Simulation summary

When a Bi-for-P substitution in tantalum phosphide in I4$_{1}$md (site fraction 1/18) is calculated with HSE (remark: doubtful: it includes the strain energy of another functional's geometry), the ΔE$_{sub}$ is 4.61 eV.

We ran PET-OMat-S (machine-learned potential) on the (0 1 0) surface of WMo$_{2}$Ge$_{6}$ in Immm (4.1-Å-thick slab) and found that its E$_{surf}$ is 1.28 J/m².

We ran r²SCAN on a neutral missing Pd atom (site 2 of 4) in Mg$_{2}$TaPd$_{9}$ in P4/mmm (simulation box of 24 atoms) and found that its average outward displacement of the defect's nearest neighbors is -0.030 angstrom and its maximum host-atom displacement is 0.114 angstrom.

We ran PET-OMat-S (machine-learned potential) on Y at a substitutional site (14-fold site) in beta-tungsten (site fraction 1/32) and found that its ΔE$_{sub}$ is 2.39 eV.

We ran HSE on the (0 0 1) surface of HfTiGe in I4/mmm (22.1-Å-thick slab) and found that its N(E) within ~0.2 eV of E$_{F}$ is 0.667 states/eV per atom.

When the (1 1 0) surface of MnFe$_{3}$Ni$_{2}$ in P4mm (6.0-Å-thick slab) is calculated with GGA-PBEsol, the workfunction is 4.72 eV.

We ran optB88-vdW on a Ca-for-Ta substitution (site 2 of 2) in SrTa$_{4}$O$_{11}$ in P6$_{3}$22 (site fraction 1/8) and found that its calculated largest eigenvalue gap in the neighborhood of the Fermi level is 2.731 eV and its calculated occupied-unoccupied gap is 0.000 eV.

When a Ge-for-Sb substitution (site 3 of 4) in a sheet of In$_{2}$Sb$_{4}$Se$_{4}$Te$_{5}$ (with 25% germanium) is calculated with TASK (remark: doubtful), the workfunction is 5.15 eV.

When W$_{3}$SeS$_{5}$ in Cm is calculated with DFT-LDA (remark: doubtful: it includes the strain energy of another functional's geometry), the mixing enthalpy with respect to R3m WS$_{2}$ and R3m WSe$_{2}$ is 0.063 meV atom⁻¹.

When the (010) surface of MgZn2O3 in Pmn21 (9.6 Å film) is calculated with GGA-PBEsol, the E$_{surf}$ is 1.39 J/m².

When the (100) surface of Na2CdGeO4 in I-4 (5.1 Å film) is calculated with GGA-PBEsol, the electron affinity is 3.06 eV.

When the (100) surface of BaRuZnP in P4/nmm (7.9 Å film) is calculated with GGA-PBEsol, the N(E) within ~0.2 eV of E$_{F}$ is 0.547 states/eV per atom.

We ran GGA-PBEsol on Au$_{3}$Ag$_{2}$In$_{4}$ in P3m1 and found that its wavenumber of the lowest-lying optical phonon at the Brillouin zone centre (negative if imaginary) is 26.22 cm⁻¹.

We ran r²SCAN on Heusler ZrNi$_{2}$Sn and found that its E$_{form}$ is -0.51 eV/atom.

When the (11$\bar{2}$0) surface of AcGaF$_{6}$ in R$\bar{3}$m (10.7-Å-thick slab) is calculated with PET-MAD-S 1.6 (machine-learned potential), the E$_{surf}$ is 0.44 J/m².

We ran r²SCAN on the (11$\bar{2}$0) surface of CoNi$_{3}$ in R$\bar{3}$m (4.9-Å-thick slab) and found that its N(E) within ~0.2 eV of E$_{F}$ is 0.939 states/eV per atom, its spin polarisation near the Fermi level is -70.16 % and its maximum site-projected spin moment is 2.101 μB.

We ran HSE on the (110) surface of Cu2SiO3 in Cmc21 (4.7 Å film) and found that its nearest-neighbor distance averaged over all atoms is 1.703 angstrom, its film thickness (nucleus to nucleus) is 3.990 angstrom and its shortest interatomic distance is 1.580 angstrom.

We ran BEEF-vdW on Y$_{4}$PSe$_{2}$S in P2/m and found that its N(E) within ~0.4 eV of E$_{F}$ is 0.384 states/eV per atom.

When ThCr2Si2-type SmCo₂Si₂ is calculated with PBEsol+SOC, the calculated band-gap energy is 0.00 eV.

We ran vdW-DF3-opt2 on La$_{2}$Au$_{4}$Ga$_{3}$Si in C222 and found that its N(E) within ~0.4 eV of E$_{F}$ is 0.508 states/eV per atom.

When a Zn-for-Al substitution in CuInAl in Ima2 (with 25% zinc) is calculated with MS2, the N(E) within ~0.4 eV of E$_{F}$ is 0.324 states/eV per atom.

When a neutral Ga vacancy in InGa2Al5N8 in P-4m2 (32-atom cell) is calculated with LAK, the total spin magnetic moment of the cell is 3 μB and the maximum site-projected spin moment is 0.550 μB.

We ran MN15 on Sr8SnPbO12 in R-3 and found that its energy at which optical absorption first reaches 10 per micrometre is 5.928 eV, its optical reflectance for 589 nm light is 8.399 %, its refractive index at 589 nm is 1.816, its 589 nm extinction coefficient is 0.000, its refractive index at 193 nm is 2.061 and its 193 nm extinction coefficient is 0.387.

We ran GGA-PBEsol on Cs2TaBr6 in P-3m1 and found that its wavenumber of the lowest-lying optical phonon at the Brillouin zone centre (negative if imaginary) is 38.76 cm⁻¹.